Computed values

Ni2Sr3O5 (Immm, orthorhombic); r2SCAN+U; Fröhlich polaron constant α of conduction electrons: 2.12; electron-polaron binding energy E_b: 122 meV; electron polaron mass: 1.5 m_e; effective longitudinal optical phonon frequency: 58 meV
ZnSr2O3 (C2/c, monoclinic); r²SCAN; Fröhlich polaron constant α of conduction electrons: 2.03; electron-polaron binding energy E_b: 111 meV; electron polaron mass: 0.56 m_e; Fröhlich polaron coupling constant for holes: 5.51; effective longitudinal optical phonon frequency: 53 meV
Mg2SeS (P3m1, trigonal); r²SCAN; Fröhlich polaron constant α of conduction electrons: 0.834; electron-polaron binding energy E_b: 40 meV; electron polaron mass: 0.29 m_e; Fröhlich polaron coupling constant for holes: 2.08; E_b (hole polaron): 101 meV; polaronic hole mass: 3.0 m_e
AlGa2Ag3Se6 (I-4, tetragonal); r²SCAN; Fröhlich polaron constant α of conduction electrons: 0.314; electron-polaron binding energy E_b: 8.6 meV; electron polaron mass: 0.13 m_e; Fröhlich polaron coupling constant for holes: 0.649; E_b (hole polaron): 18 meV; effective longitudinal optical phonon frequency: 27 meV
ZnCdMg6O8 (P4/mmm, tetragonal); r²SCAN; Fröhlich polaron constant α of conduction electrons: 1.71; electron-polaron binding energy E_b: 131 meV; electron polaron mass: 0.47 m_e; effective longitudinal optical phonon frequency: 75 meV
TlClO3 (R3m); r²SCAN; Fröhlich polaron constant α of conduction electrons: 5.67; Fröhlich polaron coupling constant for holes: 12.9; effective longitudinal optical phonon frequency: 22 meV
HgAs2O6 (P-31m, trigonal); r²SCAN; Fröhlich polaron constant α of conduction electrons: 1.20; electron-polaron binding energy E_b: 67 meV; electron polaron mass: 0.28 m_e; effective longitudinal optical phonon frequency: 55 meV
GaBiS3 (Ama2, orthorhombic); r2SCAN+rVV10 and r2SCAN; Fröhlich polaron constant α of conduction electrons: 0.987; electron-polaron binding energy E_b: 30 meV; electron polaron mass: 0.39 m_e; Fröhlich polaron coupling constant for holes: 1.86; E_b (hole polaron): 57 meV; polaronic hole mass: 1.7 m_e